Computed values

Q: What does r²SCAN-D4//ωB97X-D3(BJ) give for the protonolysis reaction WCl2F4(g) + HCl(g) → WCl3F3(g) + HF(g) (remark: the same calculation in ωB97M-V missed its lab check on transition metals' reaction enthalpies)?
A: The reaction enthalpy at 298 K is 39.5 kJ/mol.